Calculated properties

Formula & Space group & System & Theory & Remark & Result \\
\hline
hexagonal TaB2 & P6/mmm & Mn diffusing by the vacancy mechanism, substituting for Ta, as a complex with a vacant Ta site & PBEsol on r2SCAN geometries & not checked against measurements; an upper bound; activation energies built on it missed their lab check & migration barrier (within the (001) plane) 5.21 eV; upper bound on the migration barrier (in all three dimensions) 7.20 eV; top of the highest hop in which the guest moves (above the lowest guest-vacancy pair) 2.01 eV \\
rutile SnO2 & P42/mnm & Br hopping between interstitial positions, path: the lowest for long-range travel along one line, charge +1 & DFT-HSE06 & not checked against measurements & migration barrier 0.51 eV \\
adsorbed Si atom on C40 VSi2(10-10) with Si termination & - & terminating atoms displaced, lowest energy found at the periodicity of the truncated bulk & DFT-PBEsol & the same calculation in r2SCAN missed its lab check on pure metals' adatoms; its lowest form is Si vacancy plus 2 × Si adatom; a lower path may exist; this form of the face wouldn't be stable in equilibrium & migration barrier (across [010]) 1.24 eV; migration barrier counted from the lowest metastable state on its path (across [010]) 1.03 eV \\
diffusion of the pair of substitutional O and a vacancy on N sites in bulk WC-type TaN & - & - & DFT-r2SCAN & not checked against measurements & migration barrier 4.07 eV \\
alpha-quartz GeO2 & P3121 & Br hopping between interstitial positions, path: the lowest for long-range travel along one line, charge -1 & DFT-r2SCAN & not checked against measurements & migration barrier 0.20 eV \\
diffusion of the pair of substitutional Si and a vacancy on Al sites along the Σ5 (310)[001] symmetric tilt grain boundary in CsCl-type IrAl & - & - & DFT-r2SCAN & not checked against measurements & migration barrier (along [001]) 1.30 eV; migration barrier (along [1-30]) 3.89 eV; migration barrier in the easiest direction minus the bulk's -1.33 eV; migration barrier in the easiest direction minus the bulk's, plus the segregation energy -1.59 eV \\
cubic OsAl & Pm-3m & vanadium diffusing by the vacancy mechanism, substituting for Al, as a complex with a vacant Al site & PBEsol on r2SCAN geometries & not checked against measurements; a lower, disordered structure isn't counted; activation energies built on it missed their lab check & migration barrier (in all three dimensions) 4.63 eV; top of the highest hop in which the guest moves (above the lowest guest-vacancy pair) 4.63 eV \\
hexagonal Re & P63/mmc & Sc diffusing by the vacancy mechanism, substituting for Re, as a complex with a vacant Re site & DFT-r2SCAN & not checked against measurements & migration barrier (within the (001) plane) 1.65 eV; upper bound on the migration barrier (in all three dimensions) 1.74 eV; top of the highest hop in which the guest moves (above the lowest guest-vacancy pair) 0.10 eV; solute-vacancy binding energy (positive if they attract) 0.54 eV \\
cubic HfC & Fm-3m & Pd hopping between interstitial positions & PBEsol on r2SCAN geometries & not checked against measurements & migration barrier (in all three dimensions) 2.38 eV; solution energy at the highest saddle (against bulk Pd) 9.16 eV; energy of the true interstitial above the lowest form, where it takes a host atom's site 1.71 eV; migration barrier as a true interstitial, never resting on a host atom's site 0.67 eV \\
diffusion of the interstitial C in bulk fluorite NiSi2 & - & - & DFT-r2SCAN & not checked against measurements & migration barrier 0.57 eV \\
cubic CaF2 & Fm-3m & Cl hopping between interstitial positions, path: the lowest for long-range travel, charge +1 & DFT-PBEsol & not checked against measurements & migration barrier 1.06 eV; migration volume (positive if pressure raises the barrier) -4.2 Å³; slope of the migration barrier with tensile biaxial strain in the (001) plane (minimum over orientations) 23 meV/%; slope of the migration barrier with tensile biaxial strain in the (001) plane (maximum over orientations) 37 meV/%; slope of the migration barrier with tensile strain under uniaxial stress along [110] (minimum over orientations) -18 meV/%; slope of the migration barrier with tensile strain under uniaxial stress along [110] (maximum over orientations) 37 meV/% \\
zinc-blende InP & F-43m & Sb migration by the interstitial mechanism, path: the lowest for long-range travel, charge +1 & DFT-HSE06 & - & migration barrier 1.10 eV \\
rhombohedral perovskite LaAlO3 & - & Ag hopping between interstitial positions, path: the lowest for long-range travel, charge +1 & DFT-HSE06 & not checked against measurements & migration barrier 1.34 eV \\
diffusion of the Ni self-interstitial along the coincidence interface of NiAl(110) with Ta-terminated WC-type TaN(0001) & - & domain-matched at 13:20 surface unit cells, 16.1° twist, TaN carrying strains of 1.5% and -0.6% & RPBE & the same calculation in r2SCAN missed its lab check; an idealized interface & migration barrier (along [001]) 1.35 eV; migration barrier (along [1-10]) 1.35 eV; migration barrier in the easiest direction minus the bulk's 1.17 eV; migration barrier in the easiest direction minus the bulk's, plus the segregation energy -1.37 eV \\
orthorhombic IrSi & Pnma & Ag diffusing by the vacancy mechanism, substitutional on the Ir site, paired with an Ir vacancy, b < a < c setting & optB86b-vdW on r2SCAN geometries & not checked against measurements; an upper bound; activation energies built on it missed their lab check & migration barrier (along [010]) 2.94 eV; upper bound on the migration barrier (within the (001) plane) 3.19 eV; upper bound on the migration barrier (in all three dimensions) 3.19 eV; top of the highest hop in which the guest moves (above the lowest guest-vacancy pair) 2.41 eV \\
orthorhombic MoN & Pnma & Ca diffusing by the vacancy mechanism, on the Mo site, paired with a V_Mo, axes b < c < a & PBEsol on r2SCAN geometries & not checked against measurements; the perfect host can distort, which makes this less sure; a structure wasn't relaxed in its final electronic state; activation energies built on it missed their lab check & migration barrier (along [010]) 3.30 eV; upper bound on the migration barrier (within the (100) plane) 3.61 eV; upper bound on the migration barrier (in all three dimensions) 3.77 eV; top of the highest hop in which the guest moves (above the lowest guest-vacancy pair) 0.77 eV \\
diffusion of the pair of substitutional P and a vacancy on Al sites along the Σ5 (310)[001] symmetric tilt grain boundary in CsCl-type RhAl & - & - & RPBE & not checked against measurements & migration barrier (along [001]) 1.43 eV \\
zircon (ZrSiO4) & - & N hopping between interstitial positions, path: the lowest for long-range travel, charge -3 & DFT-HSE06 & not checked against measurements & migration barrier 1.66 eV \\
Ti2N & P42/mnm & Ir migration by the interstitial mechanism & optB86b-vdW on r2SCAN geometries & not checked against measurements; a lower, disordered structure isn't counted & migration barrier (along [001]) 0.48 eV; migration barrier (in all three dimensions) 2.17 eV; solution energy at the highest saddle (against bulk Ir) 4.28 eV \\
TaC & Fm-3m & Rh migration by the interstitial mechanism & DFT-r2SCAN & not checked against measurements & migration barrier (in all three dimensions) 1.72 eV; solution energy at the highest saddle (against bulk Rh) 9.82 eV \\
TiC & Fm-3m & Pd migration by the vacancy mechanism, on C's site, paired with a vacancy of C & PBEsol on r2SCAN geometries & not checked against measurements; activation energies built on it missed their lab check & migration barrier (in all three dimensions) 2.66 eV; top of the highest hop in which the guest moves (above the lowest guest-vacancy pair) 0.82 eV \\
α-Al2O3 & R-3c & Au migration by the interstitial mechanism, path: the lowest for long-range travel, charge +1 & DFT-HSE06 & not checked against measurements & migration barrier 1.40 eV; migration volume (positive if pressure raises the barrier) -0.3 Å³; slope of the migration barrier with tensile biaxial strain in the (001) plane -21 meV/%; slope of the migration barrier with tensile strain under uniaxial stress along [100] (minimum over orientations) -88 meV/%; slope of the migration barrier with tensile strain under uniaxial stress along [100] (maximum over orientations) 110 meV/% \\
cubic Ni3Si & Pm-3m & Nb hopping between interstitial positions & DFT-r2SCAN & not checked against measurements; a lower, disordered structure isn't counted & migration barrier (in all three dimensions) 2.01 eV; solution energy at the highest saddle (against bulk Nb) 6.29 eV \\
Ti2AlN & P63/mmc & Be migration by the interstitial mechanism & PBEsol on r2SCAN geometries & not checked against measurements & migration barrier (within the (001) plane) 0.88 eV; upper bound on the migration barrier (in all three dimensions) 4.49 eV; solution energy at the highest saddle (against bulk Be) 2.05 eV \\
Mo3Si & Pm-3n & Cd migration by the interstitial mechanism & PBEsol on r2SCAN geometries & not checked against measurements; a lower path may be missing & migration barrier (in all three dimensions) 1.98 eV; solution energy at the highest saddle (against bulk Cd) 10.15 eV \\
transport of a substitutional P atom with an accompanying vacancy on the Ru sublattice along the Σ3 (112)[1-10] symmetric tilt grain boundary of CsCl-prototype RuAl & - & - & DFT-r2SCAN & not checked against measurements; the defect's lowest form includes an antisite, and might come apart; a path might leave an antisite behind & migration barrier (along [1-10]) 2.46 eV; migration barrier (along [11-1]) 3.23 eV \\
cubic NbC & Fm-3m & Mg diffusing by the vacancy mechanism, substituting for Nb, as a complex with a vacant Nb site & DFT-r2SCAN & not checked against measurements; activation energies built on it missed their lab check & migration barrier (in all three dimensions) 4.95 eV; top of the highest hop in which the guest moves (above the lowest guest-vacancy pair) 2.75 eV \\
diffusion of the pair of substitutional P and a vacancy on Al sites along the (112)[1-10] symmetric tilt grain boundary in θ-CuAl2 & - & - & RPBE & not checked against measurements; a lower path may exist & migration barrier (along [11-1]) 1.05 eV \\
trigonal W2C & P-31m & Ca diffusing by the vacancy mechanism, substituting for W, as a complex with a vacant W site & DFT-r2SCAN & not checked against measurements; activation energies built on it missed their lab check & migration barrier (along [001]) 3.56 eV; upper bound on the migration barrier (in all three dimensions) 3.71 eV; top of the highest hop in which the guest moves (above the lowest guest-vacancy pair) 1.82 eV \\
hexagonal NbSi2 & P6222 & Cr diffusing by the vacancy mechanism, substituting for Nb, as a complex with a vacant Nb site & PBEsol on r2SCAN geometries & not checked against measurements; an upper bound; activation energies built on it missed their lab check & migration barrier (along [010]) 5.01 eV; upper bound on the migration barrier (in all three dimensions) 5.13 eV; top of the highest hop in which the guest moves (above the lowest guest-vacancy pair) 5.01 eV \\
body-centered cubic Nb & - & migration of the Ru_Nb–V_Nb pair, path: the lowest for long-range travel & RPBE & an unconfirmed saddle & migration barrier 1.53 eV \\
diffusion of the pair of substitutional Mn and a vacancy on Si sites in bulk tetragonal MoSi2 & - & - & DFT-PBEsol & the same calculation in r2SCAN missed its lab check & migration barrier 0.70 eV \\